Calculations on UAgRbTe₃ [#63] with r2SCAN+rVV10 yield a c-axis hole mass mh,c of 1.5 m₀, a hole mass along the a-axis of 12 m₀ and a mh* (∥ b) of 34 m₀.
Calculations on Sr2SnSe3 [Immm] with r2SCAN+rVV10 yield a mh* (∥ b) of 0.13 m₀, a c-axis hole mass mh,c of 3.9 m₀ and a hole mass along the a-axis of 4.6 m₀.
With r2SCAN+rVV10, we obtain for C₁₂H₂₈O₄P₂Se₄ [#2] a hole effective mass at 8 degrees from the crystallographic c direction of 14 m₀ and a hole mass 9° off the (010) normal of 25 m₀.
With r2SCAN+U+rVV10, we obtain for AuFe₂CsBr₈ [#12] a mh* (∥ b) of 1.5 m₀ and a c-axis hole mass mh,c of 11 m₀.
With r2SCAN+U, we obtain for NiNa₂TeO₆ [#163] an in-plane (ab) hole effective mass of 8.7 m₀ and a c-axis hole mass mh,c of 11 m₀.
Calculations on UTlTe₂Br [#11] with r2SCAN+rVV10 yield a mh* (∥ b) of 0.40 m₀ and a c-axis hole mass mh,c of 2.7 m₀.
Calculations on Pu₂AgK₃S₆ [#12] with r2SCAN+rVV10 yield a hole mass along the a-axis of 1.2 m₀, a mh* (∥ b) of 7.4 m₀ and a hole effective mass perpendicular to the ab plane of 34 m₀.
Calculations on C₁₆H₁₄N₂O₃S [#2] with r2SCAN+rVV10 yield a mh* (∥ b) of 4.3 m₀.
With r2SCAN+rVV10, we obtain for C₇H₆N₂O₂S [#33] a hole mass along the a-axis of 2.1 m₀ and a c-axis hole mass mh,c of 37 m₀.
Calculations on (H₃O)Ga(H₅O₂)F₅·2H₂O [#7] with r2SCAN+rVV10 yield a hole effective mass at 2 degrees from the crystallographic c direction of 3.4 m₀, a hole effective mass mh* at 2° from the (100) normal of 16 m₀ and a mh* (∥ b) of 29 m₀.
Calculations on WTiZn₂O₆ [#146] with r2SCAN+U yield an in-plane (ab) hole effective mass of 1.9 m₀ and a c-axis hole mass mh,c of 7.5 m₀.
With r2SCAN+U, we obtain for V₂PaCeO₈ [#5] a hole effective mass at 6 degrees from the crystallographic c direction of 2.2 m₀, a hole effective mass mh* at 6° from the (100) normal of 14 m₀ and a mh* (∥ b) of 30 m₀.
With r2SCAN+U, we obtain for CoZnP₂O₇ [#2] a hole effective mass along a direction 11° from [111] of 9.3 m₀, a hole effective mass along a direction 14° from [1−10] of 13 m₀ and a hole effective mass along a direction 18° from [01−1] of 17 m₀.
With DFT-r2SCAN, we obtain for LiCmTi₂O₆ [#26] a mh* (∥ b) of 3.0 m₀ and a c-axis hole mass mh,c of 23 m₀.
Calculations on AlBiO₃ [#26] with DFT-r2SCAN yield a hole mass along the a-axis of 0.61 m₀, a c-axis hole mass mh,c of 0.95 m₀ and a mh* (∥ b) of 0.96 m₀.
Calculations on Np₃AgTl₂O₁₂ [#166] with DFT-r2SCAN yield an in-plane (ab) hole effective mass of 3.4 m₀ and a c-axis hole mass mh,c of 3.9 m₀.